CdInSbS [R3m]
functional: PET-OMAD-S (machine-learned potential)
formation energy: -0.3 eV/atom

VNb5C6 [P-3m1]
functional: PBEsol
lowest optical phonon at the zone centre (negative if imaginary): 106.2 cm⁻¹

Al4InP4Sb [R3m]
functional: GAM
volume: 23 Å³/atom

BiPbPtO6 [P312]
functional: HSE03
calculated band gap: 0.0 eV

anatase TiO2 [I41/amd], under biaxial strain of +1% in the (100) plane
functional: PBEsol
energy relative to the unstrained cell: 1.809 meV/atom
mean in-plane stress, positive in tension: 2.779 GPa

IrCu2Al4 [Cmmm]
functional: PBEsol
elastic Debye temperature: 479.7 K

ScGaN2 [C2/m]
functional: HSE06
calculated smallest direct gap: 2.554 eV

Si2SnGe [Cc], under uniaxial strain of -2% in the [001] direction
functional: HSE06
calculated smallest direct gap: 0.881 eV
energy relative to the unstrained cell: 3.991 meV/atom
uniaxial stress, positive in tension: -2.666 GPa